* Pu2Ir3Zn (R-3m): r2SCAN plasma frequency ω_p 2.35 eV, rms Fermi velocity ⟨v_F²⟩^(1/2) 1.72 ×10⁵ m/s, resistivity–mean free path product (ρλ) 17.5 ×10⁻¹⁶ Ω m², minimum unscreened plasma frequency 2.27 eV, maximum Drude plasma frequency 2.50 eV, ρλ along the most favorable axis 16.4 ×10⁻¹⁶ Ω m²
* KCaBiCl6 (P-31c): r2SCAN+rVV10 shortest Bi–Cl bond length 2.72 Å, shortest Ca–Cl bond length 2.73 Å, shortest K–Cl bond length 3.10 Å
* LiSr3In2 (P-3m1): r2SCAN shortest Sr–In bond length 3.49 Å, shortest Li–Sr bond length 3.55 Å
* KMgCrTe3 (P2_1/m): r2SCAN+rVV10 K 3p electron count per atom (filled states) 6.0, occupied K 3p band centre relative to the VBM -14.61 eV, Cr 3d electron count per atom (filled states) 4.8, occupied Cr 3d band centre relative to the VBM -2.23 eV, Te 5s electron count per atom (filled states) 1.8, occupied Te 5s band centre relative to the VBM -11.05 eV
* 2H-Ag: r2SCAN DOS(E_F) 0.27 per eV per atom
* Sn3Bi3Sb (P-1): HSE06 calculated VBM–CBM gap 0.00 eV
* Ba2CaZn3 (Cmmm): r2SCAN width of the hyperbolic frequency range 0.00 eV, absorptive part ε_2 of the interband dielectric function averaged from 800 to 2500 nm 35
* ScPtAl2 (Cmcm): r2SCAN formation enthalpy -1.05 eV atom⁻¹
* Sc2Mn5B4 (Fmmm): r2SCAN Sc 3d electron count per atom (filled states) 1.7, centroid of the occupied Sc 3d PDOS (E_F = 0) -2.27 eV, Mn 3d electron count per atom (filled states) 5.8, centroid of the occupied Mn 3d PDOS (E_F = 0) -2.24 eV, B 2p electron count per atom (filled states) 2.7, centroid of the occupied B 2p PDOS (E_F = 0) -3.28 eV
* CaCuPuSe3 (Cmcm): r2SCAN shifted to the HSE06 gap long-wavelength refractive index 2.63, high-frequency dielectric constant 6.94, n(589 nm) 3.23, optical birefringence (λ → ∞) 0.151, Δn(589 nm) 0.641, E_onset (direct absorption, α = 1/μm) 1.91 eV
* Ba2CaAsO6 (Fm-3m): r2SCAN mean Ba Bader volume 22.3 Å3, mean Ca Bader volume 10.8 Å3, mean As Bader volume 5.8 Å3, mean O Bader volume 13.2 Å3
* Mn3IBr7 (Cm): r2SCAN+U+rVV10 spin contribution to the total magnetic moment with SOC 13.03 μB per formula unit
* Rb2MnZrSe4 (Fddd): r2SCAN+rVV10 Rb 4p electron count per atom (filled states) 6.0, occupied Rb 4p band centre relative to the VBM -10.78 eV, Mn 3d electron count per atom (filled states) 5.3, occupied Mn 3d band centre relative to the VBM -2.65 eV, Zr 4d electron count per atom (filled states) 2.9, Se 4p electron count per atom (filled states) 4.8
* K2Dy4Cu4Se9 (C2/m): r2SCAN elastic modulus c44 26.5 GPa, elastic modulus c55 27.0 GPa, elastic modulus c66 34.4 GPa, elastic modulus c15 4.8 GPa, elastic modulus c25 0.7 GPa, elastic modulus c35 -2.4 GPa
* ThAu2 (P6/mmm): r2SCAN DOS(E_F) 0.53 per eV per atom
* HfZrSbP (P-3m1): r2SCAN shortest Hf–P bond length 2.58 Å, shortest Zr–P bond length 2.60 Å, shortest Hf–Sb bond length 2.93 Å
* Ca2MgPd3 (R-3m): r2SCAN (V_xx − V_yy)/V_zz at the Pd site 0.90, magnitude of the Pd quadrupole coupling constant 190 MHz, highest nuclear quadrupole resonance frequency of palladium 51.1 MHz
* C16H19BrO3S (P-1): r2SCAN+rVV10 formation enthalpy -0.20 eV atom⁻¹
* Sr2YbNbO6 (P21/c): r2SCAN principal component of the electric field gradient at the strontium site -4.52 ×10²¹ V/m², (V_xx − V_yy)/V_zz at the Sr site 0.31, magnitude of the Sr quadrupole coupling constant 33.4 MHz, highest nuclear quadrupole resonance frequency of strontium 5.52 MHz, principal component of the electric field gradient at the niobium site 1.30 ×10²¹ V/m², (V_xx − V_yy)/V_zz at the Nb site 0.79
* Ca2LaMg2 (Cmcm): r2SCAN DOS(E_F) 0.78 per eV per atom
* Ag6InCl12 (R-3): r2SCAN+rVV10 mean Ag Bader volume 18.8 Å3, mean In Bader volume 13.4 Å3, mean Cl Bader volume 26.5 Å3
* Sr3Pd3Ga (C2/m): r2SCAN DOS(E_F) 0.42 per eV per atom
* Pd4Au3Bi (I4/mmm): HSE06 calculated electronic band gap E_g with SOC included 0.00 eV
* AgAsBr4 (C2/c): r2SCAN+rVV10 shortest As–Br bond length 2.42 Å, shortest Ag–Br bond length 2.80 Å